DFT results

## niobium vanadium nitride NbVN$_{2}$ [P$\bar{6}$m2, #187]
PBEsol results
Debye temperature Θ$_{D}$ from the average sound velocity: 873.7 K

## A7 antimony, +2% biaxial strain in (0001), no Poisson relaxation
PBEsol results
lowest ω$_{opt}$(Γ) (< 0 if imaginary): 87.07 cm^-1

## BrLiO$_{3}$ [R3m, #160]
PBEsol results
E$_{form}$: -0.67 eV atom⁻¹
experiment: BrLiO3 (phase not stated): formation enthalpy = -347 kJ/mol (298 K)

## chalcopyrite copper gallium selenide
PBEsol results
polycrystalline shear modulus in the Voigt-Reuss-Hill approximation: 30.75 GPa
Hill-averaged Young's modulus: 80.58 GPa
elastic modulus C$_{11}$: 96.44 GPa
elastic modulus C$_{12}$: 57.96 GPa
elastic modulus C$_{13}$: 57.95 GPa
elastic modulus C$_{33}$: 95.76 GPa

## AgLi intermetallic [I4$_{1}$/amd, #141]
PBEsol results
Debye temperature Θ$_{D}$ from the average sound velocity: 244.9 K

## aluminum arsenide, at p = 1 GPa
r²SCAN results
computed bandgap energy: 1.80 eV
experiment: AlAs (F-43m) at ambient pressure: band gap = 2.2 eV (298 K)

## titanium niobium hydride TiNb$_{3}$H$_{8}$ [Pm$\bar{3}$m, #221]
PBE results
remark: doubtful: it includes the strain energy of another functional's geometry
E$_{form}$: -0.30 eV atom⁻¹

## PtLi2Cl6 [#225]
r²SCAN results
E$_{form}$: -1.09 eV atom⁻¹